First-principles data

When PrClF2 [P21/m, #11] is calculated with r2SCAN+rVV10, the compression modulus is 52 GPa. We ran r2SCAN meta-GGA on TlV4Se5S3 [Cm, #8] and found that its compression modulus is 27 GPa. When beta-copper niobate is calculated with r2SCAN meta-GGA, the compression modulus is 132 GPa. When MoHg6As7P7 [R3, #146] is calculated with r2SCAN+rVV10, the compression modulus is 27 GPa. We ran r2SCAN meta-GGA on CsAg2I3 [P21, #4] and found that its compression modulus is 14 GPa. We ran DFT (PBEsol) on SrCaCu4 [Imm2] and found that its compression modulus is 60 GPa. When Au2Nb4N3 [R-3m] is calculated with r2SCAN meta-GGA, the compression modulus is 241 GPa. When Cs2InCr2HfSe8 [C2/m, #12] is calculated with r2SCAN meta-GGA, the compression modulus is 30 GPa.